compound	system	functional	remark	result
the reaction AlH3(N(CH3)3)* → AlH3* + N(CH3)3* on Al-terminated RuAl(100) precovered with 14.9 Al per nm²	1.07 nm² cell	rev-vdW-DF2	this method missed its lab check on clean surfaces' barriers; the barrier may be far too high, as the path may not begin at the reactant's lowest pose; the layer is metastable; only an estimate, as no saddle converged	transition-state energy relative to the gas-phase reactant -0.44 eV; difference in gas-referenced transition-state energy between the covered and clean surfaces (covered − clean) 0.91 eV
C_i at the Σ5 (310)[001] STGB of CsCl-type NiAl	solute coverage of one atom per 0.78 nm²	PBEsol	not checked against measurements	E_seg at the most stable site, relative to a bulk NiAl interstitial site (negative = bound) -1.96 eV